Calculated properties

When Al4As4Ga4P3Sb (Pm) is calculated with B3PW91, the calculated band gap is 1.73 eV. We ran GGA-PBEsol on hcp Hf (-1% biaxial strain in the (10-10) plane) and found that its lowest optical phonon at the zone centre (negative if imaginary) is 79.08 cm⁻¹, its electron-phonon coupling constant λ is 0.434 and its electrons' mean free path at 300 K is 4.961 nm. Experimentally, unstrained Hf (P63/mmc) has an electron–phonon coupling constant of 0.34 (empirical, from tunnelling, Tc and specific heat). We ran Hartree-Fock on Mg3O4Zn (Pmm2) and found that its calculated band gap is 12.12 eV. When B7NSb6 (R3) is calculated with r2SCAN+D4, the electron effective mass is 0.34 electron masses.